formula & space group & method & result \\
\hline
(NH4)3KCu2Cl8·4H2O & P-4 & r2SCAN+U+rVV10 & electrons per atom (filled shells, N 2p) 4.2; band centre from the valence band top (filled shells, N 2p) -7.59 eV; electrons per atom (filled shells, H 1s) 0.4; band centre from the valence band top (filled shells, H 1s) -7.65 eV; electrons per atom (filled shells, Cl 3p) 5.7; band centre from the valence band top (filled shells, Cl 3p) -1.30 eV \\
zirconium phosphate sulfate (Zr$_{2}$(PO$_{4}$)$_{2}$(SO$_{4}$)) & Pc, no. 7 & DFT (r2SCAN) & electrons per atom (filled shells, O 2p) 4.9; band centre from the valence band top (filled shells, O 2p) -2.80 eV \\
CaScSe2 & P4/nmm & DFT (r2SCAN) & electrons per atom (filled shells, Sc 3d) 1.9; band centre from the Fermi level (filled shells, Sc 3d) -2.99 eV; electrons per atom (filled shells, Se 4p) 5.1; band centre from the Fermi level (filled shells, Se 4p) -4.64 eV \\
LaAg$_{2}$Cl$_{5}$ & C2/c, no. 15 & r2SCAN+rVV10 & electrons per atom (filled shells, Ag 4d) 9.9; band centre from the valence band top (filled shells, Ag 4d) -1.86 eV; electrons per atom (filled shells, La 5d) 1.5; electrons per atom (filled shells, La 4f) 0.2; band centre from the valence band top (filled shells, La 4f) -2.18 eV; electrons per atom (filled shells, Cl 3p) 5.5 \\
Ag2PO4 & P21/m & DFT (r2SCAN) & electrons per atom (filled shells, Ag 4d) 9.7; band centre from the Fermi level (filled shells, Ag 4d) -2.27 eV; electrons per atom (filled shells, P 3p) 1.1; band centre from the Fermi level (filled shells, P 3p) -5.87 eV; electrons per atom (filled shells, O 2p) 5.0; band centre from the Fermi level (filled shells, O 2p) -3.79 eV \\
BaNi$_{3}$As$_{2}$ & C2/m, no. 12 & DFT (r2SCAN) & electrons per atom (filled shells, As 4p) 4.1; band centre from the Fermi level (filled shells, As 4p) -3.98 eV \\
Gd$_{3}$Ni$_{7}$B$_{2}$ & P6$_{3}$/mmc, no. 194 & DFT (r2SCAN) & electrons per atom (filled shells, B 2p) 2.7; band centre from the Fermi level (filled shells, B 2p) -4.41 eV \\
Y$_{2}$Co$_{7}$B$_{3}$ & P6/mmm, no. 191 & DFT (r2SCAN) & electrons per atom (filled shells, Y 4d) 2.2; band centre from the Fermi level (filled shells, Y 4d) -2.85 eV; electrons per atom (filled shells, Co 3d) 7.8; band centre from the Fermi level (filled shells, Co 3d) -2.42 eV; electrons per atom (filled shells, B 2p) 2.7; band centre from the Fermi level (filled shells, B 2p) -4.03 eV \\